First-principles data

Hf2S3Se [#11], free-standing 2D crystal, layer number N = 1 / HISS / theoretical Eg^dir 2.139 eV
elpasolite CrNaK2F6(1 1 0) slab, film thickness 8.8 Å / DFT-PBEsol / E_surf 0.47 J/m²
tungsten molybdenum aluminum nitride (WMo2AlN4) [#156], neutral interstitial H atom, 32-atom supercell, referenced to the pure elements / DFT-r2SCAN / formation energy -0.51 eV
Hf8Co4CuRh3 [I4/mmm] / DFT-PBEsol / V/N 15.9 Å^3/atom